r2SCAN ΔSCF on r2SCAN+rVV10 geometries predicts that a surface Zn atom (bonded to 4 O; 1.2 Å below the adsorbate-free surface's top heavy atom; one of 2 alike) beside the adsorbed product of the step OH* + aniline → NHPh* + H2O on hydroxylated wurtzite ZnO(0001) (5.6 bridging OH/nm²) (coverage 0.92 per nm²) (remark: the slab has an unscreened polarization field; the product may have lower forms) has a final-state (screening) part of the Zn 2p3/2 shift (relative to the substrate's own line) of 0.13 eV.